[PBEsol] Sr4Ir2CdIn3 in Cm: formation enthalpy = -0.3 eV/atom
[HSE06] Zn5MgSTe4Se in Pm: formation enthalpy = -0.7 eV/atom
[r²SCAN+D3(BJ)] NbSr2N3 in C2/c: formation enthalpy = -1.3 eV/atom
[PET-OMat-S (machine-learned potential)] Cr2CuC in Pmmn: formation enthalpy = 0.1 eV/atom
[PET-OMat-S (machine-learned potential)] Cu2Ni3Co in P3m1: formation enthalpy = 0.0 eV/atom
[r2SCAN] Co2MgO3 in Immm (remark: not the ground state; doubtful): formation enthalpy = -1.7 eV/atom
[HSE06] CaZnCdTeO6 in R3: formation enthalpy = -1.6 eV/atom
[r2SCAN] Ca3SrGe2S8 in C2: formation enthalpy = -1.6 eV/atom
[r²SCAN+D3(BJ)-ATM] NbZr2Si2 in P4/mbm (remark: doubtful: it includes the strain energy of another functional's geometry): formation enthalpy = -0.9 eV/atom
[r2SCAN] CoTeMoO6 in P21212, sheet, 1 layer (remark: not the ground state; doubtful: it includes the strain energy of another functional's geometry): formation enthalpy = -1.5 eV/atom
[SOGGA] InAu4Sc2Mg in R-3m (remark: doubtful: it includes the strain energy of another functional's geometry): formation enthalpy = -0.7 eV/atom
[r2SCAN] PdPtF8 in Imm2: formation enthalpy = -1.4 eV/atom
[r²SCAN+rVV10] Mn2GeBr6 in C2/m, isolated sheet, 1 ML: formation enthalpy = -1.2 eV/atom
[r2SCAN] Cd2GaZr5 in I4/mcm: formation enthalpy = -0.2 eV/atom
[optPBE-vdW] RhCoBaGe2 in I-4m2 (remark: doubtful: it includes the strain energy of another functional's geometry): formation enthalpy = -0.6 eV/atom
[PBEsol] AgBGeO4 in I-4: formation enthalpy = -1.6 eV/atom